First-principles data

crystal & symmetry & system & method & remark & result \\
\hline
cubic TiN & Fm-3m & pure shear stress on the (111) plane in the [11-2] direction & DFT (PBEsol) & the same calculation in r2SCAN missed its lab check; in r2SCAN an instability sets in before the peak & ideal shear strength (first peak of the true stress) 53.4 GPa \\
cubic NaCl & Fm-3m & pure shear stress on the (110) plane in the [1-10] direction & RPBE & the same calculation in r2SCAN missed its lab check; in r2SCAN an instability sets in before the peak & ideal shear strength (first peak of the true stress) 1.49 GPa \\
cubic BP & F-43m & pure shear stress on the (111) plane in the [1-10] direction & HSE06 on r²SCAN geometries & the same calculation in r2SCAN missed its lab check & ideal shear strength (estimated at r2SCAN's peak strain) 32.5 GPa \\
hexagonal Be & P63/mmc & pure shear stress on the (10-10) plane in the [-12-10] direction & DFT (r2SCAN) & this method missed its lab check & ideal shear strength (first peak of the true stress) 14.4 GPa; ratio of the ideal strength to the shear modulus 0.098 \\
tetragonal W5Si3 & I4/mcm & W5Si3 prototype, fully relaxed shear in the (010)[001] slip system & RPBE & the same calculation in r2SCAN missed its lab check & ideal shear strength (first peak of the true stress) 15.9 GPa \\
InP & F-43m & ordered alloy with As substituting for 1 of 8 P atoms, electrically neutral F-43m cell of In8P7As, shear loading along [11-2] on (111), fully relaxed apart from the imposed shear & DFT (PBEsol) & not checked against measurements; earlier instabilities weren't tested & ideal shear strength (first peak of the true stress) 3.83 GPa; engineering shear strain at the peak stress 31.5 %; change in the ideal shear strength from the pure host's -3.8 % \\
cubic Pd & Fm-3m & pure shear stress on the (111) plane in the [-1-12] direction & DFT (r2SCAN) & this method missed its lab check; a lower, probably false magnetic state was set aside; in r2SCAN an instability sets in before the peak & ideal shear strength (first peak of the true stress) 6.49 GPa; ratio of the ideal strength to the shear modulus 0.228 \\
orthorhombic Rh2Si & Pnma & Co2Si prototype, b < a < c setting, pure shear stress on (010) along [001], other strains free to relax & DFT (PBEsol) & the same calculation in r2SCAN missed its lab check; the functionals may not fail in the same way & ideal shear strength (first peak of the true stress) 11.0 GPa \\